## clean Si(001)-2x1 with its in-plane lattice constant changed by −1.5%, neutral S atom on Si's site, surface cell area 2.29 nm²
RPBE//r2SCAN+rVV10 results
remark: r2SCAN+rVV10 missed its lab check; may include the trapping of the dopant's carrier
segregation energy from the ninth atomic layer to the top atomic layer (negative if favourable): -2.96 eV
segregation energy from the ninth atomic layer to the second atomic layer (negative if favourable): -1.05 eV
segregation energy from the ninth atomic layer to the third atomic layer (between the dimer rows) (negative if favourable): -0.16 eV